DFT results

- 4H-SiC [P63mc], interstitial B, 4H polytype, charge +2, spin 1/2, about C3v symmetry, nucleus: Si with 4 C at 1.88 to 1.91 Å, 3.93 Å from the atom with the most spin, mean of 3 alike: HSE06 net spin on the atom (in its Voronoi cell) 0.004 electrons, net s spin on the atom (in its PAW sphere) 0.001 electrons, net d spin on the atom (in its PAW sphere) 0.001 electrons
- diamond cubic Si [Fd-3m], Mn on Si's site, charge -1, spin 2, about Cs symmetry, nucleus: Si with 4 Si at 2.33 to 2.36 Å, 3.89 Å from the atom with the most spin, mean of 2 alike: PBEsol on HSE06 geometries (remark: may be spin-contaminated) net spin on the atom (in its Voronoi cell) 0.019 electrons
- Si2N2O [Cmc21], F on O's site next to a vacancy of Si, charge -2, spin 1/2, about C1 symmetry, nucleus: Si with 3 N at 1.63 to 1.79 Å and 1 O at 1.66 Å, 4.46 Å from the atom with the most spin: r2SCAN on HSE06 geometries net spin on the atom (in its Voronoi cell) 0.006 electrons
- quartz (SiO2) [P3221, No. 154], selenium-on-oxygen substitution (SeO), charge +1, spin 1/2, about C1 symmetry, nucleus: Si with 3 O at 1.58 to 1.59 Å and 1 Se at 2.28 Å, 2.28 Å from the atom with the most spin, mean of 2 alike: r2SCAN on HSE06 geometries net spin on the atom (in its Voronoi cell) -0.003 electrons
- corundum (Al2O3), silicon-on-aluminum substitution neighboring a hydrogen interstitial (Si_Al–H_i), charge -1, spin 1/2, about C3 symmetry, nucleus: Si with 1 H at 1.41 Å and 3 O at 1.80 Å, part of the defect and with the most spin: r2SCAN on HSE06 geometries net spin on the atom (in its Voronoi cell) 0.562 electrons
- beta-Si3N4 [P63/m], vacancy of N next to interstitial H, charge -3, spin 1/2, on the N site with 3 Si at a mean 1.74 Å, about Cs symmetry, nucleus: Si with 4 N at 1.69 to 1.77 Å, 3.41 Å from the atom with the most spin: HSE06 net spin on the atom (in its Voronoi cell) 0.014 electrons, net s spin on the atom (in its PAW sphere) 0.005 electrons, net p spin on the atom (in its PAW sphere) 0.005 electrons, net d spin on the atom (in its PAW sphere) 0.002 electrons
- monoclinic HfO2, titanium-on-hafnium substitution neighboring an oxygen monovacancy (TiHf–VO), charge -2, spin 1, on the O site with 4 Hf at a mean 2.20 Å, about C1 symmetry, nucleus: Hf with 7 O at 2.07 to 2.26 Å, 3.39 Å from the atom with the most spin: DD-PBE0 on HSE06 geometries net spin on the atom (in its Voronoi cell) 0.011 electrons